Compound, Case, Functional, Remark, Decimal logarithm of the rate constant for surmounting the barrier (s⁻¹) at T = 25 °C, Decimal logarithm of the rate constant for surmounting the barrier (s⁻¹) at T = 250 °C, Decimal logarithm of the rate constant for surmounting the barrier (s⁻¹) at T = 600 °C
"Cl-terminated Si(100)-(2×1), one Cl per dimer atom", "etch step (*Si)2GeCl2 → the surface without it + GeCl2(g) (GeCl2 leaving; once the site has reacted with 1 Cl2; Ge in place of the reacting Si atom), 1.18 nm² slab cell", transition-state theory on r²SCAN+rVV10, this method missed its lab check on barriers; includes the strain of a crowded layer, -5.4, 2.6, 6.8